CuTiO<sub>3</sub> (P-1, #2); r2SCAN+U, with HSE06's ε∞; highest phonon frequency at Γ with the non-analytical term correction: 838 cm-1; zero-frequency birefringence: 1.75
trirutile Cr<sub>2</sub>MoO<sub>6</sub>; r2SCAN+U, with HSE06's ε∞; highest phonon frequency at Γ with the non-analytical term correction: 811 cm-1; maximum refractive index n over all polarization directions: 2.65
Na<sub>3</sub>CaFe<sub>2</sub>(PO<sub>4</sub>)<sub>3</sub> (R-3c, #167); r2SCAN+U, with HSE06's ε∞; highest phonon frequency at Γ with the non-analytical term correction: 1195 cm-1
ordered Ba<sub>0.25</sub>Sr<sub>0.75</sub>MnO<sub>3</sub> (R-3m, #166); r2SCAN+U, with HSE06's ε∞; highest phonon frequency at Γ with the non-analytical term correction: 767 cm-1; maximum refractive index n over all polarization directions: 2.76
monoclinic Gd<sub>2</sub>MoO<sub>6</sub>; r2SCAN, with HSE06's ε∞; highest phonon frequency at Γ with the non-analytical term correction: 882 cm-1